Computed values

| compound | symmetry | case | functional | remark | result |
|---|---|---|---|---|---|
| hydroxylated α-cristobalite SiO₂(101) (4.9 OH/nm², single silanols) | - | etch step (*NH)(*O)2SiF + HF(g) + NH3(g) → (*NH)(*O)SiF2 + *OH + NH3(g) (HF breaking the Si-O back bond, with NH3 as the proton's relay; NH in place of one of the site's O neighbours), 1.63 nm² cell | RPBE//r2SCAN+rVV10 | r2SCAN+rVV10 missed its lab check on barriers; a barrierless path may exist; a better way to the gas may need less; a lower adsorbed state, with the proton already passed, may exist; the saddle may be that of another motion | overall barrier (largest rise from any state to a later one, desorption included) 1.44 eV |
| O vacancy holding two H in amorphous In-Ga-Zn oxide (In:Ga:Zn = 1:3:6) | - | 7 sampled sites that can trap electrons, Fermi level at the conduction band minimum | HSE06 (relaxed in HSE06) | a learned potential made the glass; not checked against measurements | share of sites whose stable charge is +2 86 %; share of sites whose stable charge is 0 14 % |
| amorphous In-Ga-Zn oxide (In:Ga:Zn = 1:3:2) | - | Zn atom (neighbours O at 1.90, 1.90 and 1.96 Å; nearest metal Zn at 2.74 Å; 2.41 Å from the defect) at an O vacancy (charge +2; the missing O was bonded to 1 In, 1 Ga and 1 Zn; nearest metals Zn at 2.4 Å, In at 2.9 Å, Ga at 3.2 Å, Ga at 3.3 Å and Ga at 3.4 Å) | HSE06 on r2SCAN geometries | such values missed their lab check; a learned potential made the glass | quadrupole coupling C_Q of ⁶⁷Zn 49.9 MHz; field-gradient asymmetry η 0.48 |
| clean (100) surface of TiN | - | reaction [C6H13S]* + MoCl5 → Cl* + [C6H13S]MoCl4 at a full inhibitor layer of hexanethiol (bound by HexSH → C6H13S* + ½ H2; 5.6 per nm²), less one molecule per cell,, 1.78 nm² cell, gas at 10 Pa | transition-state theory on r2SCAN+rVV10 | not checked against measurements; from a constrained structure, not a true saddle; the adsorbed precursor is ionized, so this holds only at about one per cell; the products lie above the transition state; with estimated vibrations | log10 of the prefactor of the reaction from the adsorbed state in s⁻¹ (400 °C) 11.3; log10 of the rate constant of the reaction from the adsorbed state in s⁻¹ (400 °C) 8.3 |
| surface-bound CH₂CHCH₂ on the (321) facet of molybdenum | - | 1.11 nm² cell | rev-vdW-DF2 | - | work function (6.3 per nm²) 3.75 eV; mean Bader charge per adsorbate (6.3 per nm²) -0.74 e; work function (7.2 per nm²) 3.75 eV; mean Bader charge per adsorbate (7.2 per nm²) -0.66 e |
| CH₃O-covered Si-terminated HfSi(210) surface (cell axes b < c < a) | - | 1.07 nm² cell | r2SCAN+rVV10//rev-vdW-DF2 | not checked against measurements; the surface itself rearranges | mean formation energy per adsorbate (9.4 per nm², against CH4(g), H2O(g) and H2(g)) 0.19 eV |
| a-Ga₂O₃ | - | O atom (neighbours Ga at 1.86 Å (which has 4 O), Ga at 1.87 Å (4 O), Ga at 1.89 Å (5 O)), defect-free, quenched sample 1, 1 eV broadening, energy scale calibrated to ZnO's measured peak | r2SCAN with a full core hole | such values missed their lab check; a learned potential made the glass | onset of the O K-edge absorption (where the cross-section reaches 0.25 Mb) 533.20 eV; centroid of the O K-edge absorption (over 528 to 548 eV) 538.99 eV; peak energy of the O K-edge absorption (the only peak) 536.0 eV |
| Pt(111)/a-SiO₂/Pt(111) | - | O atom (bonded to 1 Si at 1.62 Å and 2 Pt at 2.13 to 2.14 Å; 1.5 Å outside the electrode's outer plane) in a stack | r2SCAN ΔSCF | atoms' shifts narrowly missed their lab check; one small model of the interface; the stack has a lower, rebuilt form; the oxide's binding energies are probably too high | core-level O 1s binding energy (from the Fermi level, calibrated to one measured line) 530.24 eV |
| Si₀.₅Ge₀.₅(100)-(2×1) slab with every dimer atom bonded to a single Cl | - | etch step (*Si)SiCl3 + HCl(g) → *SiH + SiCl4(g) (HCl breaking the last Si-Si back bond; once the site has reacted with 2 HCl), 1.22 nm² cell | transition-state theory on HSE06-D3(BJ)//r2SCAN+rVV10 with a CCSD(T) cluster correction | r2SCAN+rVV10 missed its lab check on barriers; a higher saddle may lie on the way; a lower path may exist; includes the strain of a crowded layer; one random arrangement of the alloy | log10 of the rate of crossing the barrier in s⁻¹ (from the gas at 1 Torr, per free site, 25 °C) -30.9; log10 of the rate of crossing the barrier in s⁻¹ (from the gas at 1 Torr, per free site, 250 °C) -16.4; log10 of the rate of crossing the barrier in s⁻¹ (from the gas at 1 Torr, per free site, 600 °C) -8.5; log10 of the rate constant of crossing the barrier in s⁻¹ (from the adsorbed state, 25 °C) -24.6; log10 of the rate constant of crossing the barrier in s⁻¹ (from the adsorbed state, 250 °C) -9.1 |
| Ir(111), with a quarter layer of O in fcc hollows (2×2) | - | surface Ir atom (bonded to 2 H and 9 Ir; 1.1 Å below the adsorbate-free surface's top heavy atom) beside reacted H2 (split into 2 × H (on Ir)), coverage 0.98 per nm² | r2SCAN on r2SCAN+rVV10 geometries | other products may be lower | Bader charge of Ir (ground state) -0.01 e; Bader charge of Ir (with the core hole, counting its charge) -0.19 e |
| indium gallium oxide (amorphous, 1 In per 2 Ga) | - | In atom (neighbours O at 2.08, 2.09, 2.23, 2.28, 2.30 and 2.38 Å; nearest metal In at 3.03 Å; 4.56 Å from the defect) at an O vacancy (charge +1; the missing O was bonded to 2 In and 1 Ga; nearest metals Ga at 1.9 Å, In at 2.7 Å, Ga at 3.0 Å, Ga at 3.2 Å and In at 3.2 Å) | HSE06 on r2SCAN geometries | a learned potential made the glass; it may ionize in a larger cell; this form is never the stable one in HSE06 | net s spin on the atom (in its PAW sphere) 0.003 electrons; net p spin on the atom (in its PAW sphere) 0.000 electrons; net d spin on the atom (in its PAW sphere) 0.000 electrons |
| SiHCl₃ on the pristine bixbyite Y₂O₃ (111) surface | - | coverage 0.52 per nm², intact | HSE06-D3//r2SCAN+rVV10 | not checked against measurements; at best metastable, as a reacted form is lower in r2SCAN+rVV10 | adsorption energy (negative if bound) -2.12 eV |
| wurtzite GaN | P63mc | O on N's site next to a vacancy of Ga, in its lowest form at each charge | DFT-r2SCAN | the spin is unsure; not checked against measurements | relaxation volume (charge 0) 1.4 Å³; slope of the formation energy with tensile biaxial strain in the (001) plane (charge 0) -51 meV/%; slope of the formation energy with tensile strain under uniaxial stress along [100] (charge 0, minimum over orientations) -32 meV/%; slope of the formation energy with tensile strain under uniaxial stress along [100] (charge 0, maximum over orientations) 13 meV/% |
| Rh₂Si | No. 62 | (101) top surface, current along [010], single crystal with fully diffuse surfaces | r2SCAN + a Boltzmann size-effect model | not checked against measurements; its bulk resistivity comes from a calculation that missed its lab check | square-wire resistivity at 295 K (5 nm wide) 99.3 μΩ cm; square-wire resistivity at 295 K (10 nm wide) 80.8 μΩ cm; square-wire resistivity at 295 K (20 nm wide) 71.8 μΩ cm |
| gaseous Zr(OMe)3(OSiMe3) | - | - | PBE0-D3(BJ) | - | dipole moment 0.81 D; HOMO energy -7.63 eV; computed HOMO-LUMO gap 7.28 eV; zero-point energy 627.0 kJ/mol; standard entropy at 298 K 649 J/(mol K); harmonic wavenumber of the strongest infrared band 1213 cm-1 |
| ZrO₂ in the tetragonal P42/nmc phase with 6.25% silicon substitution on the cation sublattice | - | clamped to the polar phase's (001) plane at -1% biaxial strain, in its own lowest orientation, one quasi-random Zr30Si2O64 cell | r2SCAN+rVV10 | the tetragonal cell is distorted, and is tetragonal only on average | mean Born effective charge of Si 3.93 e; mean Born effective charge of Zr 5.38 e; mean Born effective charge of O -2.64 e |
| reaction Si3H8* → SiH3SiHSiH3* + H* on Ru/Si-terminated CsCl-type RuSi(110) precovered with 1.2 dmbd per nm² | - | 1.7 nm² cell, dmbd: 2,3-dimethylbutadiene | r2SCAN+rVV10//rev-vdW-DF2 | the same calculation in rev-vdW-DF2 missed its lab check on clean surfaces' barriers; an adsorbate has partly split; it may split as it lands; the surface itself rearranges | activation barrier from the adsorbed reactant 0.80 eV |
| Cu2O | Pn-3m | Ca on Cu's site | r2SCAN with HSE06 band edges + a hydrogenic model with r2SCAN's band mass | spin-orbit coupling matters here, and is left out; this method missed its lab check | transition level above valence band (+1/0) 1.88 eV; transition level below conduction band (+1/0) 0.15 eV |
| (2×1) Si(001) with H termination everywhere else | - | band of the Ge-Si stretch of SiH3 bonded to Ge (one mode per cell) at the reacting site after the step SiH3CH3(g) → SiH3* + CH3* (at the two atoms of one dimer (bare Ge and bare Ge)), 2.4 nm² cell | DFT-PBEsol | not checked against measurements; the product may have lower forms; rough, from few k-points | infrared intensity (per cell, summed over both in-plane directions) 0.4 km/mol |
| O-site N dopant in a-InGaZnO₄ | - | at an O site originally bonded to Ga at 1.84 Å, Zn at 1.96 Å, In at 2.19 Å, Fermi level at the conduction band minimum, against ½N2 and ½O2 | HISS | a learned potential made the glass; not checked against measurements, and a related check on crystals missed; one site in one model; includes a lasting rearrangement of the glass | formation energy (charge +1) 6.42 eV; formation energy (charge -1) 3.88 eV |
| a-TiO₂ with an OH site density of 4.1 sites/nm² | - | HfCl4 adsorbed on a full inhibitor layer of butylphosphonic acid (bound by BuPO3H2 + OH* → PC4H10O3* + H2O; 3.4 per nm²), 1.46 nm² cell | transition-state theory on rev-vdW-DF2//r2SCAN+rVV10 | not checked against measurements; one patch of a glass that a learned potential made; with estimated vibrations | Arrhenius activation energy of molecular desorption (250 °C) 1.35 eV; log10 of the rate constant of molecular desorption in s⁻¹ (150 °C) 1.3; log10 of the rate constant of molecular desorption in s⁻¹ (250 °C) 4.4; log10 of the rate constant of molecular desorption in s⁻¹ (350 °C) 6.5 |
| β-Si₃N₄(0001) with no adsorbed species | - | band of the rock of CH3 bonded to C (mixed with the C-C stretch of CH3 bonded to C; the 3rd highest in wavenumber of 4 such; 5 modes per cell) at the reacting site after the step Hf(NEtMe)4 → Hf(NEtMe)3* + NEtMe*, 1.5 nm² cell | r2SCAN+rVV10 | the product may have lower forms | share of the named motion in the band 32 % |
| the Al adatom on Al-terminated θ-CuAl2(211) | - | ideal cut, lowest-energy termination | DFT-r2SCAN | not checked against measurements; this ideal face wouldn't be stable in equilibrium | Vineyard attempt frequency (across [-111]) 68 THz; magnitude of the saddle's imaginary frequency (across [-111]) 1.3 THz |
| gas-phase reaction Ti(C5Me5)(OMe)3 → Ti(OMe)3 + C5Me5 | - | - | ωB97M(2)//PBE0-D3(BJ) | not checked against measurements | bond dissociation enthalpy at 298 K 310.4 kJ/mol |
| freestanding (110)-oriented monoclinic Hf₀.₅Zr₀.₅O₂ (P21/c) thin film with a thickness of 16 cation layers | - | Hf and Zr in alternate planes, bare | r2SCAN+rVV10 | not checked against measurements | mean cation Bader charge in cation layer 1 (counted from the face with the higher vacuum level) 2.59 e; mean cation Bader charge in cation layer 2 (counted from the face with the higher vacuum level) 2.64 e; mean cation Bader charge in cation layer 3 (counted from the face with the higher vacuum level) 2.66 e; mean cation Bader charge in cation layer 4 (counted from the face with the higher vacuum level) 2.66 e; mean cation Bader charge in cation layer 5 (counted from the face with the higher vacuum level) 2.66 e; mean cation Bader charge in cation layer 6 (counted from the face with the higher vacuum level) 2.66 e |
| wurtzite AlN(0001) thin film sandwiched between NbN(110) electrodes under short-circuit conditions | - | 8 cation planes thick, rock-salt NbN strained to fit the film, abrupt single-domain model | PBEsol with a finer k-mesh on r2SCAN+rVV10 geometries | the same calculation in HSE06 missed its lab check | electron barrier (interface that the polarization points away from) 2.51 eV; electron barrier (interface that the polarization points toward) 1.86 eV; hole barrier (interface that the polarization points away from) 1.69 eV; hole barrier (interface that the polarization points toward) 2.34 eV |
| an O vacancy with added N near the interface of amorphous SiO2 on amorphous InGaZnO4 (model 2) | - | 0.5 Å into the amorphous InGaZnO4 from interface 2 | DFT-HSE06 | one site in one model; shallow levels aren't counted; includes a wider rearrangement of the stack | stable charge with the Fermi level at the VBM of amorphous InGaZnO4 3 e; stable charge with the Fermi level at the CBM of amorphous InGaZnO4 -1 e |
| theta-CuGa2 | P4/mmm | - | RPBE | not checked against measurements | Fermi surface area summed over both spins 31.7 Å⁻²; mean Fermi velocity 11.9 ×10⁵ m/s; density of states at the Fermi level 0.285 states/(eV atom) |
| wz-AlN:Be,Zr with 12.5% Be and 12.5% Zr as percentages of all cation sites | - | stress-free, one quasi-random Al36Be6Zr6N48 cell | DFT-PBEsol | linear only in small strains | longitudinal sound speed along c at open circuit 9.14 km/s |
| gaseous Ru(O2CH)⁺ | - | cation of: (formato)ruthenium | ωB97M-V//ωB97X-D3(BJ) | - | ground-state spin multiplicity 3 |
| NH₂ adlayer on the Si-terminated ZrSi₂(021) surface (c < a < b) | - | 0.92 nm² cell | r2SCAN+rVV10//rev-vdW-DF2 | not checked against measurements; the surface itself rearranges | mean formation energy per adsorbate (8.7 per nm², against NH3(g) and H2(g)) -0.78 eV; mean formation energy per adsorbate (10.9 per nm², against NH3(g) and H2(g)) -0.63 eV; mean formation energy per adsorbate (13.1 per nm², against NH3(g) and H2(g)) -0.54 eV; mean formation energy per adsorbate (14.2 per nm², against NH3(g) and H2(g)) -0.50 eV |
| Cu | No. 225 | (111) cleavage through a layer of substitutional Rh on Cu sites, 4.52 Rh per nm² or 1 per 4 primitive cells of the plane, neutral cell, cut between atomic planes 2.06 Å apart | r2SCAN+rVV10 on r2SCAN geometries | not checked against measurements | change in the rigid work of separation per Rh atom (from the pure crystal's) 0.20 eV; peak traction (in rigid separation, estimated at r2SCAN's peak opening) 25.8 GPa; relative change in the peak traction (from the pure crystal's, estimated at r2SCAN's peak opening) 7.4 % |